| Compound | Symmetry | Case | observed | Theory | Remark | Result |
|---|---|---|---|---|---|---|
| WVC2 | Pmm2 | - | - | DFT-LDA | doubtful: it includes the strain energy of another functional's geometry | enthalpy of formation -0.18 eV per atom |
| hexagonal TaNbN2 | P-6m2 | neutral antisite Nb on the Ta sublattice, 48-atom cell, from the pure elements | - | PET-MAD-S 1.6 (machine-learned potential) | - | formation energy -0.13 eV |
| zinc-blende AlP | F-43m | - | a = 5.463 Å (298 K), density = 2.4 g/cm³ (cubic, 300 K) | r²SCAN | - | a-axis length 5.481 angstrom; D_calc 2.338 g/cm³; avg. NN distance r_NN 2.373 angstrom; average nearest-neighbor distance around P (CN = 4) 2.373 angstrom |
| orthorhombic HfZrTi2O8 | C222 | neutral O vacancy (next to 2 Ti and 1 Zr), 36-atom cell, from the pure elements | - | WC | doubtful: it includes the strain energy of another functional's geometry | formation energy 5.37 eV |
| trigonal Sn2SiGe3 | P3m1 | neutral Sn vacancy (site 2 of 2), 24-atom cell | - | r²SCAN | - | electronic DOS in a window of about ±0.4 eV centered on the Fermi energy 0.243 states/eV per atom |
| hexagonal WMoC2 | P-6m2 | - | - | r²SCAN | - | atomic volume 10.4 Å³ per atom |
| Ni2Ge | P63/mmc | (10-10) surface, 10.3 Å film | - | GGA-PBEsol | - | avg. NN distance r_NN 2.345 angstrom; vertical distance between the film's topmost and bottommost nuclei 9.248 angstrom; minimum atomic pair distance r_min 2.224 angstrom |
| WRuO4 | P-421m | P substituting for O (next to 2 Ru and 1 W), 1 in 16 | - | optB86b-vdW | - | electronic DOS in a window of about ±0.4 eV centered on the Fermi energy 0.283 states/eV per atom |